DFT results

r2SCAN+rVV10 run on AlSeBr (Pmn21) finished: magnetization M = 0.00 μ_B/atom
r2SCAN with independent particles and HSE06's gap, at long wavelengths run on AsRhSb (No. 14), gap: HSE06, wavelength: 589, thickness: 500 finished: n(0) (IPA) = 4.83, static birefringence Δn (IPA) = 0.408
r2SCAN meta-GGA run on Hg2INaO2 (No. 180) finished: magnetization M = 0.00 μ_B/atom
r2SCAN+rVV10 run on Mo3O9Rb (No. 191) finished: density = 4.83 g/cm^3, E_hull (compound itself excluded from the hull) = 18 meV/atom, cohesive energy per atom = 5.60 eV atom⁻¹, density of states at the Fermi level = 0.11 per eV per atom
G₀W₀@r2SCAN run on KPHF5 (P4/nmm) finished: calculated E_g,dir − E_g (G0W0, no excitonic effects) = 0.04 eV
r2SCAN+D4 run on Hf2PtS2Se4 (No. 164) finished: density = 7.29 g/cm^3, E_hull (compound itself excluded from the hull) = 3 meV/atom
r2SCAN meta-GGA run on P4Pd2Sr (No. 139) finished: density = 5.16 g/cm^3, E_hull (compound itself excluded from the hull) = 53 meV/atom, density of states at the Fermi level = 0.12 per eV per atom
a relaxation time of 10 fs in r2SCAN run on zinc-blende SZn (No. 216), temperature: 900, doping: 20 finished: doping-optimized n-type power factor at 900 K for a 10 fs scattering time = 8.7 μW/(cm K²), peak thermoelectric power factor (PF) for holes at 900 K with a constant relaxation time of 10 fs = 86.9 μW/(cm K²)